Calculated properties

crystal; symmetry; functional; total magnetization [μB per formula unit]; μ0M [T]
Fr₂NaCmF₆; Fm3̄m; DFT-r2SCAN; 7; 0.41